low-density amorphous structure of InGaZnO4 at 5.24 grams per cubic centimetre, O atom (bonded to 2 Ga and 2 Zn at 1.96 to 2.07 Å), defect-free, quenched sample 6; LAK on r²SCAN geometries (remark: such values missed their lab check; a learned potential made the glass); electric quadrupole coupling constant C_Q of the O-17 nucleus 1.65 MHz